First-principles data

When a 5-layer stack of WS2 in AbA CaC BcB CaC AcA stacking (sites lettered from the bottom, anions in capitals) is calculated with LDA (remark: not checked against measurements), the vertical distance between the adjacent surface atomic planes of layers 1 and 2, counted from the bottom is 2.937 Å, the vertical distance between the adjacent surface atomic planes of layers 2 and 3, counted from the bottom is 2.942 Å, the vertical distance between the adjacent surface atomic planes of layers 3 and 4, counted from the bottom is 2.942 Å and the vertical distance between the adjacent surface atomic planes of layers 4 and 5, counted from the bottom is 2.948 Å. We ran optB86b-vdW on a stack of α-In2Se3 (fourfold side up), α-In2Se3 (fourfold side down) and α-In2Se3 (fourfold side down) (bottom to top) in AcBbA BcCaB CaAbC stacking (sites lettered from the bottom, anions in capitals) (remark: not checked against measurements; rough, as the gap is nearly or fully closed) and found that its vertical distance between the adjacent surface atomic planes of layers 1 and 2, counted from the bottom is 3.020 Å and its vertical distance between the adjacent surface atomic planes of layers 2 and 3, counted from the bottom is 2.910 Å.